Simulation summary

Crystal, Case, Functional, Remark, Result
W(110) (clean surface), "inhibitor layer of benzenethiol (bound by PhSH → C6H5* + S* + ½ H2), 1.48 nm² cell", r²SCAN+rVV10, this method missed its lab check on layers' densities and losses; the first product reacted further; this form may be reached only by further steps, "saturation packing density, limited by available sites or by a loss of over 2.0 eV in energy gain relative to the first molecule 2.0 molecules per nm²"
amorphous HfO2 with 6.7 OH per nm², "inhibitor layer of pentanenitrile (bound by BuCN + H* → C5H10N*), 1.19 nm² cell", r²SCAN+rVV10, this method missed its lab check on layers' densities and losses; one patch of a glass that a learned potential made; this layer may not form, "saturation packing density, limited by available sites or by a loss of over 0.5 eV in energy gain relative to the first molecule 3.3 molecules per nm²"
"TiN (100), bare", "inhibitor layer of 1-hexyne (bound by BuCCH → C6H9* + ½ H2), 1.78 nm² cell", optB88-vdW//r²SCAN+rVV10, r2SCAN+rVV10 missed its lab check on layers' densities and losses; its electronic state is in doubt; the full layer is unfavourable at 200 °C and 100 Pa, "saturation packing density, limited by available sites or by a loss of over 0.5 eV in energy gain relative to the first molecule 5.6 molecules per nm²"
amorphous SiO2 surface with an OH density of 4.1 nm⁻², "inhibitor layer of trimethoxy(propyl)silane (bound by Si(nPr)(OMe)3 + H* → SiC5H13O2* + CH4O), 1.45 nm² cell", optB88-vdW//r²SCAN+rVV10, r2SCAN+rVV10 missed its lab check on layers' densities and losses; one patch of a glass that a learned potential made; the slab has a lower form; this layer may not form, "saturation packing density, limited by available sites or by a loss of over 0.6 eV in energy gain relative to the first molecule 2.8 molecules per nm²"